Computed values

thermal atomic layer deposition of RuAl by sequential pulses of Ru$_3$(CO)$_{12}$ and AlH$_3$(N(CH$_3$)$_3$) on the Al/Ru-terminated RuAl(110) surface, doses: 10 Pa for 2 s then 100 Pa for 10 s, with 5 s purges; a mean-field microkinetic model on optB88-vdW//rev-vdW-DF2 (worse than guessing on published processes) (remark: this model missed its lab check; growth from the precursor alone may be false; the model has no sink for the precursor's carbon, so any that stays limits growth; unlimited, CVD-like growth from an endless supply of gas, off the film's composition, with solid Al2O3 favoured; the co-reactant alone keeps depositing its own metal); net Al gain per ALD cycle at a substrate temperature of 100 °C: 4.6e+06 atoms/nm²; net Ru gain per ALD cycle at a substrate temperature of 100 °C: 0.18 atoms/nm²